[mBEEF] Sc2AuAl in P4/mmm: DOS within ~0.2 eV of E_F = 0.559 states/eV per atom, average electron speed at the Fermi level = 4.082 10⁵ m/s
[HSEsol] ScCu2GeP in I4mm, No. 107: DOS within ~0.2 eV of E_F = 0.422 states/eV per atom
[LDA (VWN)] ScPd3B in Pm-3m, No. 221, same cell size and shape as LaPd3B: DOS within ~0.2 eV of E_F = 0.796 states/eV per atom
[GAM] Au4Pt3 in Imm2, No. 44, same cell size and shape as Ru4Pt3: DOS within ~0.2 eV of E_F = 0.609 states/eV per atom
[HSE06+D3(BJ)] HgSbAs in P3m1: DOS within ~0.2 eV of E_F = 0.238 states/eV per atom
[DFT (LDA)] MoRh6Ga in P4/mmm, No. 123: DOS within ~0.2 eV of E_F = 0.700 states/eV per atom
[WC] Au3Cu in P63/mmc, No. 194: DOS within ~0.2 eV of E_F = 0.301 states/eV per atom, ΔE (vs. Pm-3m phase) = 7.37 meV atom⁻¹
[r2SCAN+SOC] Ru5Pt4 in I4/mmm, No. 139: DOS within ~0.2 eV of E_F = 0.855 states/eV per atom
[DFT-PBEsol] Pt5Ge in C2/m, No. 12: DOS within ~0.2 eV of E_F = 0.668 states/eV per atom
[DFT-r2SCAN] AgHgCdSiS4 in I-4: DOS within ~0.2 eV of E_F = 0.562 states/eV per atom
[v2-sregTM] V2MoNi in P4/mmm, at 6 GPa: DOS within ~0.2 eV of E_F = 1.243 states/eV per atom, average electron speed at the Fermi level = 2.433 10⁵ m/s
[DFT-PBEsol] Ta5Mo in Cmmm, at 4 GPa: DOS within ~0.2 eV of E_F = 1.096 states/eV per atom
[DFT-r2SCAN] Ti6NiAl in Pm-3: DOS within ~0.2 eV of E_F = 1.235 states/eV per atom, isotropic shear modulus μ (Hill approximation) = 34.10 GPa, Young's modulus (Voigt–Reuss–Hill average) = 93.83 GPa, C11 = 204.1 GPa, C12 = 86.61 GPa, C44 = 23.31 GPa
[MS1] NbRu3 in I4/mmm, No. 139, uniaxial strain ε = -1.2% along [001]: DOS within ~0.2 eV of E_F = 1.020 states/eV per atom, average electron speed at the Fermi level = 4.595 10⁵ m/s, E_strain = 2.062 meV atom⁻¹, longitudinal stress in uniaxial tension (+) or compression (−) = -3.369 GPa
[DFT-HSE06] Ni2Te in Cmcm, No. 63: DOS within ~0.2 eV of E_F = 0.547 states/eV per atom
[DFT-r2SCAN] rutile WO2 in P42/mnm, +0.5% biaxial strain in the (100) plane: DOS within ~0.2 eV of E_F = 0.303 states/eV per atom, E_strain = 0.576 meV atom⁻¹, average in-plane stress (tensile positive) = 1.872 GPa